Within HSE, MgScInSiO6 (space group R3) is found to have a D_calc of 5.018 g/cc, an average nearest-neighbor distance ⟨d_NN⟩ of 1.881 Å, a unit-cell parameter a of 5.109 Å, a lattice parameter c of 13.53 Å and a ⟨d_NN⟩ (Sc site, 6-fold coordination) of 2.116 Å.